compound  symmetry  theory  remark  theoretical smallest direct gap [eV]
SbP3N4  No. 8  r2SCAN  doubtful: the gap is so narrow that the bands may be crossed or inverted  0.099